DFT results

Q: What does HSE06 give for FePS (space group P21/c, monoclinic)?
A: The calculated least direct gap is 1.59 eV.

Q: What does HSE06 give for Cs2RbLu3O6 (space group Cmcm, orthorhombic)?
A: The calculated least direct gap is 4.62 eV, the density is 7.78 g/cm³ and the energy above competing phases is 10 meV/atom.